Q: What does LAK on r2SCAN geometries give for an H atom (of a hydroxyl; nearest O at 0.982 and 1.91 Å; its O has Ga at 1.93 Å (which has 5 O), Ga at 2.11 Å (6 O), In at 2.62 Å (6 O)) at interstitial H (charge +1; as a hydroxyl; nearest metals Ga at 2.4 Å, In at 2.6 Å, Ga at 2.6 Å, In at 2.9 Å and In at 2.9 Å) in amorphous In-Ga-Zn oxide (In:Ga:Zn = 3:1:1) (remark: such values missed their lab check, which had only other elements; a learned potential made the glass)?
A: The ²H QCC (C_Q) is 0.241 MHz and the quadrupolar asymmetry is 0.04.